H atom elimination from PH2Br upon gas-phase electron capture to leave the PHBr⁻ anion by CCSD(T)//ωB97X-D3(BJ) (remark: not checked against measurements) -> thermodynamic energy threshold E_thr at 0 K 1.67 eV
gas-phase dissociative ionization e⁻ + Si(OH)(OEt) → Si(OH)⁺ + OEt + 2 e⁻ by r2SCAN-D4//ωB97X-D3(BJ) (remark: not checked against measurements; a structure keeps a stray imaginary mode) -> thermodynamic energy threshold E_thr at 0 K 11.35 eV
RuI(CO)3⁻ + CO⁺ ion-pair channel of gas-phase RuI(CO)4 under electron impact by r2SCAN-D4//ωB97X-D3(BJ) (remark: not checked against measurements) -> thermodynamic energy threshold E_thr at 0 K 12.20 eV
gas-phase dissociative electron attachment e⁻ + nBu → nPr + CH2⁻, parent molecule: butyl radical by r2SCAN-D4//ωB97X-D3(BJ) (remark: not checked against measurements) -> thermodynamic energy threshold E_thr at 0 K 3.42 eV
reaction MoOBr3(g) + e⁻ → MoBr3⁺(g) + O⁻(g) + e⁻ by CCSD(T)//ωB97X-D3(BJ) (remark: not checked against measurements; some of this molecule's thresholds have a large triples correction) -> thermodynamic energy threshold E_thr at 0 K 13.45 eV
gas-phase dissociative ionization e⁻ + SiMe3(CH2tBu) → SiMe3⁺ + CH2tBu + 2 e⁻ by PBE0-D3(BJ)//ωB97X-D3(BJ) (remark: not checked against measurements) -> thermodynamic energy threshold E_thr at 0 K 9.82 eV
the gas-phase dissociative electron attachment e⁻ + InH2(NEt2) → InH(NEt2) + H⁻ by ωB97M-V//ωB97X-D3(BJ) (remark: not checked against measurements) -> thermodynamic energy threshold E_thr at 0 K 2.31 eV
gas-phase dissociative electron attachment e⁻ + Ta(NEtMe) → Ta⁻ + NEtMe by B2GP-PLYP-D3(BJ)//ωB97X-D3(BJ) (remark: not checked against measurements; spin-contaminated; an atom's spin-orbit lowering may be too small) -> thermodynamic energy threshold E_thr at 0 K 3.79 eV
gas-phase dissociative electron attachment e⁻ + CH2OMe → OCH3⁻ + CH2, parent molecule: methoxymethyl radical by PBE0-D3(BJ)//ωB97X-D3(BJ) (remark: not checked against measurements) -> thermodynamic energy threshold E_thr at 0 K 2.69 eV
the gas-phase dissociative electron attachment e⁻ + ZrCl2 → ZrCl⁻ + Cl by ωB97M-V//ωB97X-D3(BJ) (remark: not checked against measurements) -> thermodynamic energy threshold E_thr at 0 K 4.23 eV
the gas-phase dissociative electron attachment e⁻ + Sn(OMe)3 → Sn(OMe)2⁻ + OCH3 by PBE0-D3(BJ)//ωB97X-D3(BJ) (remark: not checked against measurements) -> thermodynamic energy threshold E_thr at 0 K 0.40 eV
the gas-phase dissociative ionization e⁻ + W(OMe)4 → W(OMe)3 + OCH3⁺ (rearranged) + 2 e⁻ by PBE0-D3(BJ)//ωB97X-D3(BJ) (remark: not checked against measurements) -> thermodynamic energy threshold E_thr at 0 K 11.35 eV
the gas-phase dissociative electron attachment e⁻ + TeO2 → TeO + O⁻ by ωB97M-V//ωB97X-D3(BJ) (remark: not checked against measurements; unsure, as CCSD(T) disagrees) -> thermodynamic energy threshold E_thr at 0 K 2.10 eV
gas-phase dissociative electron attachment e⁻ + B(vinyl) → B + C2H3⁻ by CCSD(T)//ωB97X-D3(BJ) (remark: not checked against measurements) -> thermodynamic energy threshold E_thr at 0 K 3.55 eV
the gas-phase ion-pair formation e⁻ + PO2F → POF⁺ + O⁻ + e⁻ by B2GP-PLYP-D3(BJ)//ωB97X-D3(BJ) (remark: not checked against measurements) -> thermodynamic energy threshold E_thr at 0 K 15.22 eV
process RuS(g) + e⁻ → Ru(g) + S⁺(g) + 2e⁻ by B2GP-PLYP-D3(BJ)//ωB97X-D3(BJ) (remark: not checked against measurements; an atom's spin-orbit lowering may be too small) -> thermodynamic energy threshold E_thr at 0 K 14.34 eV
electron-impact dissociative attachment of Ti(O)H gas forming TiO and H⁻ by CCSD(T)//ωB97X-D3(BJ) (remark: not checked against measurements; some of this molecule's thresholds have a large triples correction) -> thermodynamic energy threshold E_thr at 0 K 1.82 eV
gas-phase dissociative ionization e⁻ + GeH3(OSiMe3) → GeH3 + OSiMe3⁺ (rearranged) + 2 e⁻ by PBE0-D3(BJ)//ωB97X-D3(BJ) (remark: not checked against measurements) -> thermodynamic energy threshold E_thr at 0 K 10.29 eV
dissociative electron attachment to gas-phase CHF2OCH3 producing CHF2⁻ and OCH3, parent molecule: difluoromethyl methyl ether by ωB97M-V//ωB97X-D3(BJ) (remark: not checked against measurements) -> thermodynamic energy threshold E_thr at 0 K 3.53 eV
the gas-phase ion-pair formation e⁻ + GeF(OH)3 → Ge(OH)3⁺ + F⁻ + e⁻ by r2SCAN-D4//ωB97X-D3(BJ) (remark: not checked against measurements) -> thermodynamic energy threshold E_thr at 0 K 9.85 eV
electron-impact dissociative attachment of C2F5Br gas forming CF3CFBr and F⁻, parent molecule: bromopentafluoroethane by PBE0-D3(BJ)//ωB97X-D3(BJ) (remark: not checked against measurements) -> thermodynamic energy threshold E_thr at 0 K 1.55 eV
gas-phase dissociative electron attachment e⁻ + TaPhF4 → TaF4 + Ph⁻ by B2GP-PLYP-D3(BJ)//ωB97X-D3(BJ) (remark: not checked against measurements) -> thermodynamic energy threshold E_thr at 0 K 2.62 eV
gas-phase dissociative ionization e⁻ + Mo(CO)5(PMe3) → Mo(CO)4(PMe3)⁺ + CO + 2 e⁻ by ωB97M-V//ωB97X-D3(BJ) (remark: not checked against measurements; far from the other functionals) -> thermodynamic energy threshold E_thr at 0 K 8.59 eV
gas-phase dissociative electron attachment e⁻ + GaMe → Ga + CH3⁻ by B2GP-PLYP-D3(BJ)//ωB97X-D3(BJ) (remark: not checked against measurements) -> thermodynamic energy threshold E_thr at 0 K 2.68 eV
the gas-phase dissociative ionization e⁻ + AsCl2Br → AsClBr + Cl⁺ + 2 e⁻ by B2GP-PLYP-D3(BJ)//ωB97X-D3(BJ) (remark: not checked against measurements) -> thermodynamic energy threshold E_thr at 0 K 15.96 eV
the gas-phase dissociative electron attachment e⁻ + CH2NMe2 → NMe2⁻ + CH2, parent molecule: dimethylaminomethyl radical by B2GP-PLYP-D3(BJ)//ωB97X-D3(BJ) (remark: not checked against measurements) -> thermodynamic energy threshold E_thr at 0 K 3.61 eV
WCl5⁻ + C2H4⁺ ion-pair channel of gas-phase WCl5(C2H4) under electron impact by ωB97M-V//ωB97X-D3(BJ) (remark: not checked against measurements) -> thermodynamic energy threshold E_thr at 0 K 6.99 eV
the gas-phase dissociative electron attachment e⁻ + Ge(tBu)Cl3 → Ge(tBu)Cl2 + Cl⁻ by ωB97M-V//ωB97X-D3(BJ) (remark: not checked against measurements) -> thermodynamic energy threshold E_thr at 0 K 0.42 eV
electron-impact dissociative attachment of AlCl(NH2) gas forming Al(NH2) and Cl⁻ by CCSD(T)//ωB97X-D3(BJ) (remark: not checked against measurements) -> thermodynamic energy threshold E_thr at 0 K -0.26 eV
the gas-phase dissociative electron attachment e⁻ + PI → P⁻ + I by ωB97M-V//ωB97X-D3(BJ) (remark: not checked against measurements) -> thermodynamic energy threshold E_thr at 0 K 1.35 eV
the gas-phase dissociative ionization e⁻ + Si(NMe2)2 → Si(NMe2)⁺ + NMe2 + 2 e⁻ by r2SCAN-D4//ωB97X-D3(BJ) (remark: not checked against measurements) -> thermodynamic energy threshold E_thr at 0 K 9.84 eV
process ZnH(g) + e⁻ → Zn(g) + H⁺(g) + 2e⁻ by PBE0-D3(BJ)//ωB97X-D3(BJ) (remark: not checked against measurements) -> thermodynamic energy threshold E_thr at 0 K 14.55 eV